Computed values

At the r²SCAN level, molybdenum-site titanium in 2H-molybdenum disulfide (P6_3/mmc) (2H polytype, at the measured lattice, charge 0, atom: Mo with 6 S at 2.39 to 2.40 Å, 3.2 Å from the defect) shows a Mo Bader charge q (ground state) of 1.25 e and a Mo Bader charge variation ΔQ with respect to the perfect lattice of 0.01 e. According to r2SCAN on r2SCAN+rVV10 geometries, a surface Mo atom (bonded to O and 10 Mo, and to O of the adsorbate; 1.1 Å below the adsorbate-free surface's top heavy atom) beside reacted BuPO3H2 (split into C4H10O3P (on Mo) and H (on O)) on Mo(110)-(2×1) with 0.5 ML of O in threefold hollow sites (adsorbed at an areal density of 0.55/nm²) (remark: other products may be lower) has a ground-state q_Bader(Mo) of 0.58 e and a Bader charge on core-ionised Mo, counting the hole's positive charge of 0.14 e. According to r²SCAN, Mo on Au's site in Au (Fm-3m) has a Bader charge on Mo of 1.09 e, a μ(Mo) of 2.49 Bohr magnetons, a V_rel of 0.5 Å³ and a shortest Mo-Au interatomic distance of 2.89 angstrom. At the r²SCAN level, vacancy-mediated migration of molybdenum in ruthenium monosilicide (RuSi) (Pm-3m) (occupying the Ru lattice site, associated with a missing Ru atom) shows a Bader charge of Mo in the lowest-energy configuration of 0.05 e, a magnetic moment of Mo in the lowest-energy state of 0 Bohr magnetons, a ΔV_rel (ground state) of -3.5 Å³, a nearest molybdenum-silicon separation in the lowest-energy state of 2.52 angstrom and a nearest molybdenum-ruthenium separation in the lowest-energy state of 2.96 angstrom.